DFT results

With DFT-PBEsol, we obtain for Ag1 H6 Ir1 K1 Na1 in No. 216 a mean electronic relative permittivity of 4.854, a long-wavelength refractive index (mean over directions) of 2.203 and a birefringence (extraordinary less ordinary index) of 0.000. Calculations on Li1 N1 O1 Sn1 in No. 160 with SCAN+rVV10 yield a hole mass (harmonic mean over directions) of 0.872 m_e. Calculations on MoN in P63/mmc (-1.2% biaxial strain in the (11-20) plane) with SevenNet-0 (machine-learned potential) yield a lowest optical phonon at the zone centre (negative if imaginary) of 85.96 cm⁻¹. With PET-OMAD-S (machine-learned potential), we obtain for Ag1 In1 La4 S8 in No. 216 a volume of 27.6 Å³/atom.